Simulation summary

amorphous form of InGaZnO4, Zn atom (bonded to 4 O; 2.52 Å from the defect) at an O vacancy (charge +2; the missing O was bonded to 2 In, 1 Ga and 1 Zn; nearest metals In at 2.3 Å, In at 2.3 Å, Zn at 2.5 Å, Ga at 2.9 Å and Ga at 3.2 Å)
functional: DFT (r2SCAN)
remark: not checked against measurements; a learned potential made the glass; without the cell's charged background, about 0.2 eV higher per unit of positive charge; with the core hole its sign may differ
initial-state Zn 1s binding-energy shift (relative to its element's mean in the defect-free film): -0.06 eV
initial-state Zn 1s binding-energy shift (relative to the same atom without the defect): 0.29 eV